Compound; System; Method; Remark; Result
amorphous Al2O3 with 7.2 F per nm²; Al atom (bonded to 2 C, and to F of the surface) of intact adsorbed AlEt3, coverage 0.90 per nm²; r2SCAN ΔSCF on r2SCAN+rVV10 geometries; "its lab check passed, but had no case like this; one small patch, and a learned potential made the glass; the surface is metastable, as it has a lower form; partly dissociated, with a bond stretched by over 18%; a bond of the surface opens"; "core-level Al 2p3/2 binding-energy shift (relative to the substrate's own line) -0.82 eV; initial-state part of the Al 2p3/2 shift (relative to the substrate's own line) -0.80 eV; final-state (screening) part of the Al 2p3/2 shift (relative to the substrate's own line) -0.02 eV"
clean RuAl(110); "surface Al atom (bonded to 6 Ru and 2 Al, and to O of the adsorbate; level with the adsorbate-free surface's top heavy atom) beside reacted MoO2Cl2 (split into Cl2MoO (on Al and Ru) and O (on Al and Ru)), adsorbed at a surface density of 1.00 × 10¹⁴ per cm²"; r2SCAN ΔSCF on r2SCAN+rVV10 geometries; "its lab check passed, but had no case like this; other products may be lower"; "core-level Al 2p3/2 binding-energy shift (relative to the substrate's own line) 0.45 eV; initial-state part of the Al 2p3/2 shift (relative to the substrate's own line) 0.43 eV; final-state (screening) part of the Al 2p3/2 shift (relative to the substrate's own line) 0.02 eV"
clean NiAl(110); "surface Al atom (bonded to 6 Ni and 4 Al, and to Mo of the adsorbate; 0.1 Å above the adsorbate-free surface's top heavy atom; one of 2 alike) beside reacted Mo(CO)6 (split into C5MoO5 (on Al and Ni) and CO (on Ni)), adsorbed at a surface density of 1.08 × 10¹⁴ per cm²"; PBEsol ΔSCF on r2SCAN+rVV10 geometries; "its lab check passed, but had no case like this; other products may be lower"; core-level Al 2p3/2 binding-energy shift (relative to the substrate's own line) 0.10 eV
AlN(0001) with 0.75 ML NH2 and 0.25 ML NH3 together capping every top Al atom; "surface Al atom (bonded to 3 N, and to Cl of the adsorbate; 2.0 Å below the adsorbate-free surface's top heavy atom) beside reacted SiCl4 (split into Cl3H2NSi (with NH2 from the slab, with no bond to the surface) and Cl (on Al)), adsorbed at a surface density of 1.00 × 10¹⁴ per cm²"; r2SCAN ΔSCF on r2SCAN+rVV10 geometries; "its lab check passed, but had no case like this; the slab has an unscreened polarization field; the slab's own field lowers the top's lines by roughly 0.55 eV against the substrate's; other products may be lower"; "core-level Al 2p3/2 binding-energy shift (relative to the substrate's own line) 0.12 eV; initial-state part of the Al 2p3/2 shift (relative to the substrate's own line) 0.08 eV"